Simulation summary

DFT (LDA) gives C10H10Br6IN2P [C2/m] a mean electron mass of 0.69 m_e.
vdW-DF-C09 predicts that rock-salt RbF [Fm$\bar{3}$m] (uniaxial strain ε = +1% along [001]) has a mean electron mass of 0.46 m_e.
r²SCAN+D3(BJ) predicts that CH$_7$P$_7$O$_4$ [Pc] (under 3 GPa pressure) (remark: doubtful) has a mean electron mass of 1.59 m_e.
DFT (r2SCAN) gives Cs2YScS4 [P-3m1] a mean electron mass of 0.62 m_e.
hybrid DFT (HSE06) gives PbCdSe2 [P3m1] a mean electron mass of 0.25 m_e.
rVV10 predicts that Zr2SnS2Se4 [P3m1] (remark: doubtful: the gap is so narrow that the bands may be inverted) has a mean electron mass of 0.48 m_e.
rev-vdW-DF2 gives CO$_2$ [Pa$\bar{3}$] a mean electron mass of 0.72 m_e.
mTASK gives Cs$_2$HgSe$_2$ [C2/m] a mean electron mass of 0.70 m_e.
DFT (PBEsol) gives Ga$_2$Se$_3$ [P6$_1$] (+1% biaxial strain in (10$\bar{1}$0), no Poisson relaxation) a mean electron mass of 0.13 m_e.
DFT (PBEsol) gives MgZn5S5Se [P3m1] a mean electron mass of 0.16 m_e.
N12 gives Mg$_4$SSe$_2$Te [Ama2] a mean electron mass of 0.23 m_e.
rVV10 predicts that Si$_2$H$_2$Cl$_4$ [P2$_1$/c] (remark: doubtful) has a mean electron mass of 1.77 m_e.
hybrid DFT (HSE06) predicts that Sr$_2$Ba$_2$Mg$_2$P$_2$BiSb [Cm] (remark: doubtful) has a mean electron mass of 0.39 m_e.
r²SCAN+D3(BJ) gives C2N2S2Se [Pnma] (at 1 GPa) a mean electron mass of 0.73 m_e.
DFT (PBEsol) gives MgHg$_2$Te$_3$ [Cmc2$_1$] a mean electron mass of 0.04 m_e.
DFT (PBEsol) gives PbSnMgSe3 [Imm2] (remark: doubtful: the gap is so narrow that the bands may be inverted) a mean electron mass of 0.18 m_e.
DFT (PBEsol) predicts that Na$_2$MnF$_4$ [Fmmm] has a mean electron mass of 0.57 m_e.
rev-vdW-DF2 gives demicheleite-(Br) (BiSBr) (+1.2% equibiaxial strain in (010)) a mean electron mass of 0.38 m_e.
SCAN predicts that C$_5$H$_{12}$Te$_4$ [I$\bar{4}$] has a mean electron mass of 0.99 m_e.
HSE06+D3 gives C$_8$H$_6$Te$_2$ [P2$_1$/c] (under 0.5 GPa pressure) a mean electron mass of 1.83 m_e.
DFT (PBEsol) gives vacancy-ordered double perovskite Cs$_2$PtI$_6$ a mean electron mass of 0.32 m_e.
TM gives C$_{16}$H$_{11}$ClO [P1] (remark: doubtful) a mean electron mass of 6.11 m_e.
MS1 gives CsIH6 [R-3m] a mean electron mass of 0.44 m_e.
hybrid DFT (HSE06) gives Sr$_2$CuAuO$_4$ [C2/m] (remark: doubtful: two programs disagree under PBEsol) a mean electron mass of 1.31 m_e.